DFT results

(001)-oriented monoclinic HfO<sub>2</sub> between (001)-oriented Ti<sub>3</sub>AlC electrodes, Hf atom (bonded to 6 O at 1.98 to 2.38 Å; 3.1 Å into the monoclinic HfO2(001) from the electrode's outer plane) in a stack / PBEsol ΔSCF on r2SCAN geometries (remark: atoms' shifts narrowly missed their lab check; one small model of the interface; the stack's own moments are left out; a final state screened by an electron from the metal, up to 1 eV under the poorly screened one; the oxide's binding energies are probably too high) / shift in Hf 4f core-electron binding energy (CEBE) on going from HfF<sub>4</sub> gas (vacuum-level zero) to the solid (Fermi-level zero): -8.44 eV
amorphous HfO<sub>2</sub> layer between (001)-oriented TaN electrodes with an additional 4.8 oxygen atoms per square nanometre, Hf atom (bonded to 7 O at 2.02 to 2.49 Å; 2.4 Å from the defect's centre; 3.0 Å into the amorphous HfO2 from the electrode's outer plane) at an O vacancy (2.0 Å into the amorphous HfO2 from the electrode's outer plane) in a stack / PBEsol ΔSCF on r2SCAN geometries (remark: atoms' shifts narrowly missed their lab check; one small model of the interface; the stack has a lower, rebuilt form; includes a wider rearrangement of the stack; atoms move off their sites; a lower structure may be missing; a final state screened by an electron from the metal, up to 1 eV under the poorly screened one; the oxide's binding energies are probably too high) / shift in Hf 4f core-electron binding energy (CEBE) on going from HfF<sub>4</sub> gas (vacuum-level zero) to the solid (Fermi-level zero): -8.20 eV
monoclinic HfO2(010) between TiN(001) electrodes, Hf atom (bonded to 6 O at 1.98 to 2.40 Å and 1 N at 2.51 Å; 3.7 Å from the defect's centre; 2.7 Å into the monoclinic HfO2(010) from the electrode's outer plane) at Ti on Hf's site (3.3 Å into the monoclinic HfO2(010) from the electrode's outer plane) in a stack / PBEsol ΔSCF on r2SCAN geometries (remark: atoms' shifts narrowly missed their lab check; one small model of the interface; the stack has a lower, rebuilt form; includes a wider rearrangement of the stack; a final state screened by an electron from the metal, up to 1 eV under the poorly screened one; the oxide's binding energies are probably too high) / shift in Hf 4f core-electron binding energy (CEBE) on going from HfF<sub>4</sub> gas (vacuum-level zero) to the solid (Fermi-level zero): -8.04 eV
monoclinic HfO2(010) between Mo(110) electrodes with 5.6 more O per nm², Hf atom (bonded to 6 O at 2.02 to 2.19 Å and 1 Mo at 3.65 Å; 2.0 Å from the defect's centre; 3.1 Å into the monoclinic HfO2(010) from the electrode's outer plane) at an O vacancy (1.9 Å into the monoclinic HfO2(010) from the electrode's outer plane) in a stack / LAK ΔSCF on r2SCAN geometries (remark: atoms' shifts narrowly missed their lab check; one small model of the interface; the oxide's binding energies are probably too high) / shift in Hf 4f core-electron binding energy (CEBE) on going from HfF<sub>4</sub> gas (vacuum-level zero) to the solid (Fermi-level zero): -8.84 eV
monoclinic HfO2(010) between Pt(111) electrodes, Hf atom (bonded to 7 O at 2.05 to 2.22 Å; 5.3 Å into the monoclinic HfO2(010) from the electrode's outer plane) in a stack / LAK ΔSCF on r2SCAN geometries (remark: atoms' shifts narrowly missed their lab check; one small model of the interface; the oxide's binding energies are probably too high) / shift in Hf 4f core-electron binding energy (CEBE) on going from HfF<sub>4</sub> gas (vacuum-level zero) to the solid (Fermi-level zero): -8.89 eV
orthorhombic Hf<sub>0.5</sub>Zr<sub>0.5</sub>O<sub>2</sub> sandwiched between two TiN(111) electrodes with 5.6 extra O/nm², Hf atom (bonded to 6 O at 2.07 to 2.45 Å and 1 C at 2.12 Å; bonded to the added C; 2.8 Å into the orthorhombic Hf0.5Zr0.5O2 from the electrode's outer plane that the polarization points towards) at interstitial C (1.4 Å outside the electrode's outer plane that the polarization points towards) in a stack / r2SCAN ΔSCF (remark: atoms' shifts narrowly missed their lab check; one small model of the interface; the oxide has a head-to-head domain wall; includes a wider rearrangement of the stack; a final state screened by an electron from the metal, up to 1 eV under the poorly screened one; the oxide's binding energies are probably too high) / shift in Hf 4f core-electron binding energy (CEBE) on going from HfF<sub>4</sub> gas (vacuum-level zero) to the solid (Fermi-level zero): -8.95 eV
TiN(001)/a-HfO<sub>2</sub>/a-SiO<sub>2</sub>/TiN(001) with 1.7 nm⁻² of excess O, Hf atom (bonded to 6 O at 2.01 to 2.44 Å and 1 N at 2.33 Å; 2.5 Å into the amorphous HfO2 from the electrode's outer plane) in a stack / PBEsol ΔSCF on r2SCAN geometries (remark: atoms' shifts narrowly missed their lab check; one small model of the interface; a final state screened by an electron from the metal, up to 1 eV under the poorly screened one; the oxide's binding energies are probably too high) / shift in Hf 4f core-electron binding energy (CEBE) on going from HfF<sub>4</sub> gas (vacuum-level zero) to the solid (Fermi-level zero): -8.28 eV
all-amorphous Hf<sub>0.5</sub>Zr<sub>0.5</sub>O<sub>2</sub>-on-SiO<sub>2</sub> stack, mean line of the regular Hf atoms inside the amorphous Hf0.5Zr0.5O2 in a stack / PBEsol ΔSCF on HSE06 geometries (remark: one small model of the interface) / Hf 4f XPS chemical shift relative to the free HfF<sub>4</sub> molecule (solid referred to the valence band edge of amorphous Hf<sub>0.5</sub>Zr<sub>0.5</sub>O<sub>2</sub>, molecule to the vacuum level): -10.43 eV